Computed values

B-segregated Rh(111)/Ti(0001) coincidence interface, ground-state site, 1 solute atom / 1.00 nm², 16:13 surface-cell match, in-plane rotation 13.9°, strain in Ti 1.6% and 1.6% by r²SCAN (remark: an idealized interface, with no sites tried inside the Ti; a lower structure may exist) → distance from the B solute to the nearest Rh atom 2.01 angstrom, Bader charge of solute B 0.25 e, Hirshfeld-partitioned magnetic moment of solute B 0.00 μB, B solute Voronoi volume 8.6 Å^3